First-principles data

At the DFT (PBEsol) level, germanium diiodide (GeI2) (P6_3mc) (using the GeAt2 cell parameters) shows a directional harmonic mean hole mass ⟨1/mh*⟩⁻¹ of 1.624 m₀. At the r2SCAN meta-GGA level, RbK4LiAs2 (R-3m) (remark: doubtful) shows a directional harmonic mean hole mass ⟨1/mh*⟩⁻¹ of 1.510 m₀. At the DFT (PBEsol) level, ordered Ta1.5Nb0.5O5 (Cm) (biaxial ε∥ = -0.8%, (001) plane) (remark: doubtful) shows a directional harmonic mean hole mass ⟨1/mh*⟩⁻¹ of 2.120 m₀. According to r2SCAN+D3(BJ), C8H9NSe (P-1) (+1.5% biaxial strain in the (001) plane) (remark: doubtful) has a directional harmonic mean hole mass ⟨1/mh*⟩⁻¹ of 3.498 m₀. At the r2SCAN meta-GGA level, ordered MgSe0.125Te0.875 (Fmm2) (biaxial ε∥ = +1.5%, (100) plane) shows a directional harmonic mean hole mass ⟨1/mh*⟩⁻¹ of 0.715 m₀, a strain energy Es of 3.001 meV per atom and an average in-plane stress (σxx + σyy)/2 (tensile > 0) of 0.988 GPa. According to MVS, GaBN2 (P3m1) (biaxial ε∥ = +1%, (0001) plane) has a directional harmonic mean hole mass ⟨1/mh*⟩⁻¹ of 0.711 m₀. According to r2SCAN-L, YHI2 (P6_3/mmc) has a directional harmonic mean hole mass ⟨1/mh*⟩⁻¹ of 1.690 m₀. According to DFT (PBEsol), ordered Cs1.5K0.5AgP (Pm) has a directional harmonic mean hole mass ⟨1/mh*⟩⁻¹ of 1.621 m₀, a GH of 8.06 GPa, a Young's modulus (Voigt–Reuss–Hill average) of 21.39 GPa, a ν (Hill average) of 0.327 and a polycrystalline P-wave velocity of 2.596 km s⁻¹. According to r2SCAN meta-GGA, C8H6Te2 (P2_1/c) (at 1.5 GPa) has a directional harmonic mean hole mass ⟨1/mh*⟩⁻¹ of 0.887 m₀. According to DFT (PBEsol), MgC4O4 (I4_1/amd) has a directional harmonic mean hole mass ⟨1/mh*⟩⁻¹ of 3.013 m₀. Experimentally, FeBO3 (R-3c) has an ordered moment of 4.7 μB (for Fe, 77 K). According to DFT (PBEsol), calcite-type iron borate (R-3c) has a directional harmonic mean hole mass ⟨1/mh*⟩⁻¹ of 0.860 m₀ and a largest single-site spin moment (m_max) of 3.806 μB. At the DFT-LDA level, selenium trioxide (SeO3) (Ama2) shows a directional harmonic mean hole mass ⟨1/mh*⟩⁻¹ of 2.711 m₀. According to HSE06+D3, carbon dioxide (CO2) (P4_2/mnm) (at 0.5 GPa) (remark: doubtful) has a directional harmonic mean hole mass ⟨1/mh*⟩⁻¹ of 3.079 m₀. According to revTPSS, GaBP2 (R3m) has a directional harmonic mean hole mass ⟨1/mh*⟩⁻¹ of 0.276 m₀. At the r2SCAN meta-GGA level, theta-alumina (+3.6% [100] uniaxial strain, lateral dimensions fixed) shows a directional harmonic mean hole mass ⟨1/mh*⟩⁻¹ of 4.133 m₀ and an applied uniaxial stress (σ > 0 for tension) of 10.11 GPa. At the r2SCAN+D3(BJ) level, cyclododecasulfur (sulfur) (biaxial ε∥ = +1.5%, (001) plane) shows a directional harmonic mean hole mass ⟨1/mh*⟩⁻¹ of 1.196 m₀, a strain energy Es of 0.622 meV per atom and an average in-plane stress (σxx + σyy)/2 (tensile > 0) of 0.364 GPa. At the DFT (PBEsol) level, KHBr2 (I4/mcm) (+3% shear strain between [001] and [100]) shows a directional harmonic mean hole mass ⟨1/mh*⟩⁻¹ of 0.974 m₀, a strain energy Es of 0.406 meV per atom and a shear stress τ of 0.158 GPa. According to vdW-DF2, C5H10N2O5 (C2/c) (at 1.5 GPa) (remark: doubtful) has a directional harmonic mean hole mass ⟨1/mh*⟩⁻¹ of 7.543 m₀. According to DFT (PBEsol), Pb5HgS6 (C2/m) (biaxial ε∥ = -0.8%, (001) plane) (remark: doubtful) has a directional harmonic mean hole mass ⟨1/mh*⟩⁻¹ of 0.325 m₀. According to SCAN+rVV10, PbSn2Se2Te (P3m1) has a directional harmonic mean hole mass ⟨1/mh*⟩⁻¹ of 0.161 m₀. At the DFT-LDA level, carbon diselenide (CSe2) (Pbcn) (at 6 GPa) shows a directional harmonic mean hole mass ⟨1/mh*⟩⁻¹ of 0.327 m₀. At the DFT (PBEsol) level, SrZrIrAl (F-43m) shows a directional harmonic mean hole mass ⟨1/mh*⟩⁻¹ of 0.311 m₀, a GH of 26.45 GPa, a Young's modulus (Voigt–Reuss–Hill average) of 73.73 GPa, an elastic stiffness coefficient c11 of 169.8 GPa and an elastic stiffness coefficient c12 of 88.51 GPa. According to r2SCAN meta-GGA, Al2B4NAs5 (Cm) (remark: doubtful: the gap is so narrow that the bands may be inverted) has a directional harmonic mean hole mass ⟨1/mh*⟩⁻¹ of 0.307 m₀. According to DFT (PBEsol), ordered Al0.5Ga1.5O3 (R3) (biaxial ε∥ = +1%, (0001) plane) has a directional harmonic mean hole mass ⟨1/mh*⟩⁻¹ of 1.534 m₀, a strain energy Es of 2.609 meV per atom and an average in-plane stress (σxx + σyy)/2 (tensile > 0) of 4.714 GPa. At the r2SCAN+rVV10 level, PbZnSSe (R3m) (at 2 GPa) shows a directional harmonic mean hole mass ⟨1/mh*⟩⁻¹ of 0.423 m₀. At the rVV10 level, C30H12O4 (P-1) (at 8 GPa) shows a directional harmonic mean hole mass ⟨1/mh*⟩⁻¹ of 0.924 m₀. According to HSE06 hybrid DFT, LaMnSbO6 (P312) (at 6 GPa) (remark: doubtful) has a directional harmonic mean hole mass ⟨1/mh*⟩⁻¹ of 2.696 m₀. According to TM, Mg2AlVO6 (R3) has a directional harmonic mean hole mass ⟨1/mh*⟩⁻¹ of 1.361 m₀. At the LAK level, LuBiH2O2S2 (Pm) (remark: doubtful) shows a directional harmonic mean hole mass ⟨1/mh*⟩⁻¹ of 0.457 m₀. According to vdW-DF-cx, NaLi2Rh3S6 (R-3) (+1.6% [0001] uniaxial strain) has a directional harmonic mean hole mass ⟨1/mh*⟩⁻¹ of 1.333 m₀. At the r2SCAN meta-GGA level, ordered KCuS0.5Te0.5 (Amm2) (remark: doubtful) shows a directional harmonic mean hole mass ⟨1/mh*⟩⁻¹ of 0.547 m₀. At the HISS level, Tl2MnSiSe4 (I-42m) shows a directional harmonic mean hole mass ⟨1/mh*⟩⁻¹ of 0.598 m₀ and a largest single-site spin moment (m_max) of 4.608 μB.